{"formula": "intermetallic Cd₇Sn", "sg": "Fm-3m", "xc": "r2SCAN+SOC", "DOS within ~0.2 eV of E_F [states/eV per atom]": 0.333}
{"formula": "ordered Ga₀.₅Al₀.₅Te", "sg": "P-6m2", "xc": "LDA", "bulk modulus K [GPa]": 27}
{"formula": "Ba₃SeTe₂", "sg": "Immm", "xc": "HSE06", "formation energy [eV atom⁻¹]": -2.12}
{"formula": "Li₃NbS₃Te", "sg": "R3m", "case": "-1% (0001) biaxial strain", "xc": "HSE06", "calculated smallest valence-to-conduction band gap at the same k-point [eV]": 3.359}
{"formula": "beryllium zinc selenide (BeZnSe₂)", "sg": "P-4m2", "case": "uniaxial strain ∥ [001]: +2%, transverse dimensions constant", "xc": "r²SCAN", "strain energy [meV atom⁻¹]": 2.545, "σ (uniaxial, tension positive) [GPa]": 2.139}
{"formula": "Sc4HfNbCo6", "sg": "I4/mmm", "xc": "vdW-DF2", "DOS within ~0.4 eV of E_F [states/eV per atom]": 0.733, "spin polarization near the Fermi level [%]": 16.85, "max. atomic spin moment m_s [μ_B]": 0.745}
{"formula": "barium aluminum bismuth oxide (Ba₂AlBiO₆)", "sg": "Fm-3m", "xc": "B1WC", "calculated E_gap [eV]": 1.38}
{"formula": "tantalum nickel silicide (TaNi₂Si₂)", "sg": "I4/mmm", "xc": "GGA-PBEsol", "frequency of the lowest Γ-point optical mode (negative values denote imaginary frequencies) [cm^-1]": 136.3, "phonon-induced electrical resistivity parallel to the basal plane at 300 K [uOhm cm]": 30.16, "c-axis electron-phonon resistivity at 300 K [uOhm cm]": 20.76, "λ_ep": 0.350, "electron mean free path at 300 K [nm]": 5.609}
{"formula": "sodium calcium antimonide (NaCaSb)", "sg": "F-43m", "xc": "r2SCAN50", "calculated E_gap [eV]": 4.10}
{"formula": "intermetallic TiTa₄", "sg": "R-3m", "case": "-3.6% (0001) biaxial strain", "xc": "HISS", "frequency of the lowest Γ-point optical mode (negative values denote imaginary frequencies) [cm^-1]": 86.53}
{"formula": "cesium lithium iridium chloride (Cs₂LiIrCl₆)", "sg": "Fm-3m", "xc": "SG4", "remark": "doubtful", "orientationally averaged effective hole mass (harmonic average) [m0]": 2.426}
{"formula": "β-gallium(II) sulfide", "sg": "P6₃/mmc", "xc": "LDA (VWN)", "calculated E_gap [eV]": 1.48, "observed": "band gap 2.5 eV"}